First-principles data

Task: estimate the HSE06 result for a complex of a substitutional Fe impurity at the Ga site and a substitutional Li impurity at the Ga site (Fe_Ga–Li_Ga) in β-gallium(III) oxide (charge +1, spin 3, on the Ga site with 4 O at a mean 1.84 Å and the Ga site with 6 O at a mean 2.00 Å, about C1 symmetry, nucleus: Ga with 4 O at 1.82 to 1.90 Å, 5.42 Å from the atom with the most spin) (remark: the isotropic part lacks core polarization).
Answer: gallium-69 hyperfine parameter along the principal axis of weakest coupling -13.0 MHz, ⁶⁹Ga principal hyperfine coupling constant (second largest in magnitude) -13.5 MHz and principal value of A(⁶⁹Ga) with the greatest magnitude -13.7 MHz